DFT results

Calculations on an O atom (bonded to 4 In; 2.87 Å from the defect) at an O vacancy (charge 0; the missing O was bonded to 2 In, 1 Ga and 1 Zn; nearest metals Zn at 1.7 Å, In at 2.1 Å, In at 2.1 Å, Ga at 2.5 Å and In at 3.3 Å) in amorphous In-Ga-Zn oxide (In:Ga:Zn = 1:2:1) with r2SCAN meta-GGA (remark: such values missed their lab check; a learned potential made the glass) yield a C_Q (e²qQ/h) of ¹⁷O of -2.37 MHz and an EFG tensor asymmetry of 0.47.
Calculations on rhodium (111) surface, bare before adsorption, with 12.1 × 10¹⁴ Br atoms/cm² adsorbed (lateral cell area of 0.75 nm²) with r2SCAN+rVV10 (remark: a rebuilt layer, which a real surface needn't reach; r2SCAN+rVV10's magnetism here may be an artefact) yield a mean q_Bader of added Br (bound to 2 Rh, at least one of them > 0.6 Å above the Br) of -0.21 e and an average bond distance r(Br–Rh) for added Br located more than 0.6 Å below the topmost of its 2 bonded Rh of 2.440 angstrom.
With PBEsol (partly with r2SCAN force constants) + T-matrix, we obtain for substitutional carbon on the boron site in c-boron nitride (neutral charge state with 1 unpaired electron) (remark: not checked against measurements; leaves out scattering by the defect's spin or reorientation) a first (lowest) phonon-scattering resonance frequency, from phase shifts, whether sharp or broad of 22 THz.
Calculations on an unsupported 6-cation-layer ZrO2 (-111) slab cleaved from the monoclinic P21/c phase (clean film with 1 Ba on the Zr sublattice and 1 O vacancy per cell (A = 44 Å²), Ba in the cation layer nearest the vacuum) with r2SCAN on r2SCAN+rVV10 geometries (remark: the same calculation in r2SCAN+rVV10 missed its lab check) yield a segregation energy of Ba from the film's middle, negative if favorable of -2.892 eV per Ba.
With RPBE, we obtain for a 6-atom Mg cluster on bare β-Mo2N(001) (lowest form found, unreacted with the surface) (remark: the same calculation in r2SCAN+rVV10 missed its lab check; a larger cell may hold a lower, longer shape) a cluster binding energy per atom vs. separated adatoms on the surface (positive = bound) of 0.36 eV, a reaction energy for cluster(N) → cluster(N−1) + isolated adatom, all adsorbed of 0.40 eV, an energy per atom above the bulk-metal reference of -0.18 eV, a binding energy per atom relative to free atoms (positive = bound) of 1.52 eV, a splitting energy into 4-atom + 2-atom adsorbed clusters of 0.50 eV and a splitting energy into 3-atom + 3-atom adsorbed clusters of 0.67 eV.
With HSE06 hybrid DFT, we obtain for potassium in an interstitial position in tetragonal Mg1 Se2 Zn1 (P-4m2) (ordered alloy) (remark: the guest may have taken a host atom's site; this charge state isn't settled) a minimum K–Se interatomic distance in charge state -1 of 2.89 angstrom.
With harmonic transition-state theory on RPBE//rev-vdW-DF2, we obtain for Ir(CH2CHCH)* dissociation to Ir* + CH2CHCH* on the Si-terminated (011) surface of IrSi, axes ordered b < a < c, with a precoverage of 15.3 Si per nm² (simulation cell of 1.57 nm² in the surface plane) (remark: the surface itself rearranges; an adsorbed state may be short-lived; the layer is metastable; the barrier may be too low, as DFT didn't follow the whole path; may be too fast, as any rise to the separated fragments isn't counted) a log10 of the reverse reaction rate per site in s⁻¹ at unit coverages and 300 °C of 4.5.
Calculations on substitutional iridium on the aluminum site in 2H-aluminum nitride (charge 0, spin 1, about C3v symmetry, nucleus: Al with 4 N at 1.88 to 1.91 Å, 2.96 Å from the atom with the most spin, mean of 3 alike) with DD-PBE0 on HSE06 geometries (remark: the isotropic part lacks core polarization) yield an a_iso(²⁷Al) of -2.34 MHz and an axial part b of the aluminum-27 hyperfine interaction (A∥ = A_iso + 2b) of 0.61 MHz.
Calculations on a Ga atom (bonded to 4 O; 2.51 Å from the defect) at interstitial H (charge +1; as a hydroxyl; nearest metals Ga at 2.5 Å, In at 2.6 Å, Zn at 2.7 Å, In at 2.8 Å and Ga at 2.8 Å) in a-InGaZnO (In:Ga:Zn = 2:3:1) with LAK on r2SCAN geometries (remark: such values missed their lab check; a learned potential made the glass) yield a quadrupole interaction constant C_Q of the ⁷¹Ga nucleus of 24.2 MHz.
Calculations on the product complex of the gas-phase ligand exchange W(CH3)6 + AlH3 → WH(CH3)5 + AlH2(CH3) (singlet) with PBE0-D3(BJ)//ωB97X-D3(BJ) (remark: not checked against measurements) yield an enthalpy change from the free reactants at 298 K of -185.0 kJ mol⁻¹.
With r2SCAN with a full core hole, we obtain for an O atom (neighbours Zn at 1.92 Å (which has 4 O), Zn at 1.94 Å (4 O), Zn at 1.96 Å (4 O), Zn at 2.02 Å (4 O)) in In-Zn-O in the amorphous phase (In:Zn at. ratio 1:5) (non-defective cell, melt-quench realization 2, spectrum broadened by 1 eV, photon energies calibrated using the experimental ZnO peak) (remark: not checked against measurements; a learned potential made the glass) a X-ray absorption cross-section σ at O K-edge peak 1 of 2 of 1.08 Mb and an O K-edge absorption cross section at the 2nd of 2 peaks of 0.96 Mb.
Calculations on a surface Zr atom (bonded to 7 O and H; 1.2 Å below the adsorbate-free surface's top heavy atom) beside intact adsorbed SiH2(NEt2)2 on hydroxylated monoclinic ZrO2(-111), with 4.5 bridging OH per nm² (coverage 0.75 per nm²) with PBEsol ΔSCF on r2SCAN+rVV10 geometries (remark: its lab check passed, but had no case like this; its calibration, in a metal, may not carry over; a bond of the surface opens; less sure for a transition metal in a compound) yield a Zr 3d5/2 core-level binding energy (CLBE, from the surface's pre-adsorption vacuum level, aligned to one measured peak) of 185.99 eV.
Calculations on gaseous PtMe3(NH2) (name: amidotrimethylplatinum) with ωB97X-D3(BJ) yield a zero-point energy of 3.721 eV.
Calculations on an O vacancy near the interface of amorphous HfO2 on amorphous Al2O3 (4.1 Å into the amorphous Al2O3 from interface 1, at a site bonded to 3 Al) with HSE06 hybrid DFT (remark: one site in one model; a metastable level; not converged with the cell's size; this method missed its lab check) yield a defect level (+1/0) above E_V of a-HfO2 of 3.70 eV, a trap depth below the conduction band of amorphous HfO2, +1/0 transition of 1.86 eV, a defect level (+1/0) above E_V of a-Al2O3 of 3.69 eV and a trap depth below the conduction band of amorphous Al2O3, +1/0 transition of 1.75 eV.
Calculations on a Zn atom (bonded to 4 O; 2.53 Å from the defect) at interstitial H (charge +1; as a hydroxyl; nearest metals Zn at 2.5 Å, In at 2.7 Å, Zn at 2.7 Å, In at 2.8 Å and In at 3.5 Å) in a-InGaZnO (In:Ga:Zn = 2:1:2) with r2SCAN meta-GGA (remark: such values missed their lab check; a learned potential made the glass; includes a lasting rearrangement of the glass; the sign means little, as η is near 1) yield a ⁶⁷Zn C_Q of -6.6 MHz and an EFG tensor asymmetry of 0.92.
With ωB97M-V/SMD//B3LYP-D4, we obtain for the first transition state in the aqueous oxidation of the Si-Si bond of SiH(OSiH3)(SiH3)-SiH3 (a cluster model of silicon's native oxide) by peracetic acid with HF (3 further explicit waters, etchant at 1 mol/L, its parts already together, multistep oxidation; at this point: Si-O forms and 3 H transfers) a Si–Si(leaving group) Wiberg bond index of 0.94, an IAO atomic charge at the Si centre of 0.69 e, an IAO-derived partial atomic charge on the Si being displaced of 0.36 e and a WBI of the forming Si–O bond of 0.23.
With BEEF-vdW on rev-vdW-DF2 geometries, we obtain for an ordered monolayer of the phosphonic acid C11H25O3P (R-PO(OH)2 → RPO3H* + ½ H2, R = undecyl) on bare Ag(111) substrate (remark: this kind of calculation missed its lab check) a most favourable monolayer density in terms of energy per molecule (of 3.47, 3.97 and 4.63) of 3.97 molecules/nm².
With HSE06 (relaxed in HSE06) + transition-state theory with r2SCAN prefactors, we obtain for an O vacancy with one H inside, in amorphous InLaO (cation ratio In:La = 5:1) (mean across sites) (remark: a learned potential made the glass; not checked against measurements; in r2SCAN it would probably ionise first at some sites) a log₁₀ Γ (Γ in s⁻¹), minimum-barrier H hop between metal sites, charge +1, T = 100 °C of -17.2, a log₁₀ Γ (Γ in s⁻¹), minimum-barrier H hop between metal sites, charge +1, T = 250 °C of -8.4 and a log₁₀ Γ (Γ in s⁻¹), minimum-barrier H hop between metal sites, charge +1, T = 400 °C of -3.5.
Calculations on the reaction Te-O + HF → Te-F + H-O of one molecule with one Te-O bond in non-crystalline TeO2 (at one typical 1.91 Å bond of the attacked TeO3 unit, leaving O shared by 2 Te with a bond angle of 131°, product-state values) with r2SCAN+rVV10 (remark: a learned potential made the glass; the molecule splits at another bond first; the attacked bond doesn't fully break) yield a Bader charge on Te at the site of attack of 2.40 e, a q_Bader(leaving O) of -1.25 e, a Bader charge q of the F from the incoming molecule of -0.78 e and a Bader charge q(H) of the transferred atom of 0.64 e.
With optB86b-vdW on r2SCAN geometries, we obtain for Li migration by the interstitial mechanism in NbN (P-6m2) (remark: not checked against measurements) a 3D migration barrier of 4.89 eV and a transition-state solution energy of Li, highest saddle, vs. elemental bulk Li of 7.51 eV.
Calculations on a silicon monovacancy near the interface of HfO2 with the (001) face of silicon (1.6 Å into the Si from interface 2, the lower (001) face of Si against HfO2, at a site bonded to 4 Si) with HISS (remark: one site in one model; the defect moves or rebonds away from this site; includes a wider rearrangement of the stack; not converged with the cell's size; a charge may be bound only by the small cell; the same calculation in HSE06 missed its lab check) yield a (+1/-1) charge transition level above the Si VBM of 1.16 eV.
Calculations on Ce-doped ZnO (P63mc, 2.08% of Zn sites substituted, 8.8×10²⁰ cm⁻³) (periodic array of neutral dopants, at the undoped r2SCAN lattice, site symmetry m) with r2SCAN meta-GGA (remark: the same calculation in HSE06 missed its lab check; another form is close in energy, and other methods may prefer it; the relaxation didn't fully converge) yield a [m_opt(SOC) − m_opt(no SOC)]/m_opt(no SOC) for the rigid-band pristine host with the same number of electrons of 0.0 %.
With r2SCAN meta-GGA, we obtain for a Ga atom (bonded to 4 O; 3.98 Å from the defect) at interstitial H (charge -1; as a hydroxyl; nearest metals Ga at 2.5 Å, Zn at 2.6 Å, Ga at 2.7 Å, Zn at 2.7 Å and Zn at 2.7 Å) in amorphous Ga-Zn oxide (Ga:Zn = 1:2) (remark: not checked against measurements; a learned potential made the glass; metals trap two of the electrons, and in HSE06 such forms are almost never as stable as charge +1; without the cell's charged background, about 0.2 eV higher per unit of positive charge; with the core hole its sign may differ) an initial-state Ga 1s core-level binding energy shift relative to the Ga average in the defect-free film of -0.35 eV and a Ga 1s binding energy shift in the initial-state approximation, relative to the same atom without the defect of -0.04 eV.
With transition-state theory with Eckart tunneling on PBE0-D3(BJ)//ωB97X-D3(BJ) (ωB97X-V for some structures), we obtain for the gas-phase reaction MoO2(acac)2 + SiH(NH2)3 → MoH(O)2(acac) + Si(NH2)3(OC(CH3)(CHC(O)(CH3))) (second reactant: a molecular model of a hydride on nitride; surface modeled: silicon nitride; acac: acetylacetonate) (remark: not checked against measurements; part of the path wasn't followed, so the barrier may be higher) a log₁₀ of the rate coefficient in cm³ molecule⁻¹ s⁻¹ at 100 °C in the high-pressure limit of -31.0, a log₁₀ of the rate coefficient in cm³ molecule⁻¹ s⁻¹ at 200 °C in the high-pressure limit of -27.8, a log₁₀ of the rate coefficient in cm³ molecule⁻¹ s⁻¹ at 300 °C in the high-pressure limit of -25.7 and a log₁₀ of the rate coefficient in cm³ molecule⁻¹ s⁻¹ at 400 °C in the high-pressure limit of -24.2.
With optB86b-vdW on r2SCAN geometries, we obtain for tantalum interstitial migration in cubic WN (tungsten mononitride) (Pm-3m) (remark: not checked against measurements) a migration energy along [001] of 7.65 eV, an upper bound on the migration barrier for three-dimensional diffusion of 7.65 eV and a transition-state solution energy of Ta, highest saddle, vs. elemental bulk Ta of 6.83 eV.
Calculations on the band of the C-C stretch of CH3 bonded to C (mixed with the rock of CH3 bonded to C; skeletal bend at C bonded to three C and N; the highest in wavenumber of 3 such; 2 modes per cell) at the reacting site before the step O-H* + O-SiH2(NHtBu)* → (O)2SiH2* + tBuNH2 (earlier: SiH2(NHtBu)2 binds at O-H and loses NHtBu as tBuNH2) on a-InGaZnO4 terminated by OH at an areal density of 6.9 nm⁻² (lateral cell size 1.2 nm²) with DFT (PBEsol) (remark: one small patch, and a learned potential made the glass) yield an average length of the bonds undergoing the stretching vibration of 1.528 angstrom.
Calculations on the reactant complex of the gas-phase ligand exchange WH2F4 + BH3 → WH3F3 + BH2F (singlet) with ωB97X-D3(BJ) yield a d(B–F) for the bond formed by the reaction of 2.73 angstrom and a Mayer bond order of the new B–F bond made by the reaction of 0.00.
With HSE06 hybrid DFT, we obtain for an N vacancy with added O near the SiO2/Si3N4 interface (in the amorphous Si3N4, 1.8 Å away from interface 1) (remark: one site in one model) a net spin magnetic moment in charge state -1 of 0.00 μB, a shortest interatomic distance from the O atom to a bonded neighbour, Si, charge state -1 of 1.617 angstrom and an intrinsic atomic orbital charge, O atom, q = -1 of -0.93 e.
Calculations on a lone Mg adatom on bare wurtzite ZnO(10-10) with r2SCAN+rVV10 (remark: this method missed its lab check on metal adatoms; one such structure, met by chance) yield a free-atom-referenced adsorption energy once the atom has entered or restructured the surface of -3.660 eV.
With DD-PBE0 on HSE06 geometries, we obtain for Ru on Ga's site in wurtzite GaN (P63mc) (charge +2, spin 1/2, about Cs symmetry, nucleus: Ga with 4 N at 1.92 to 2.07 Å, 3.19 Å from the atom with the most spin) a nuclear quadrupole coupling constant (NQCC) of gallium-69 of 38.6 MHz and a Voronoi spin population of the atom of 0.013 electrons.
With TASK, we obtain for Zn_Hf near the a-HfO2/a-InGa3Zn2O8 interface (7-coordinated site (all O) in amorphous HfO2, 5.6 Å away from interface 2) (remark: one site in one model; a metastable level in HSE06; the glass itself may hold the carrier; includes a wider rearrangement of the stack; not converged with the cell's size; the same calculation in HSE06 missed its lab check) a defect level (-1/-2) above E_V of a-InGa3Zn2O8 of 0.26 eV.
With HSE06 on r2SCAN geometries, we obtain for an O atom (bonded to 3 In; 3.27 Å from the defect) at an O vacancy (charge +2; the missing O was bonded to 3 In and 1 Ga; nearest metals In at 2.4 Å, Ga at 2.5 Å, In at 2.5 Å, In at 2.6 Å and Ga at 3.3 Å) in In-Ga-O in the amorphous phase (In:Ga at. ratio 2:1) (remark: such values missed their lab check; a learned potential made the glass; includes a lasting rearrangement of the glass) a C_Q (e²qQ/h) of ¹⁷O of 4.09 MHz.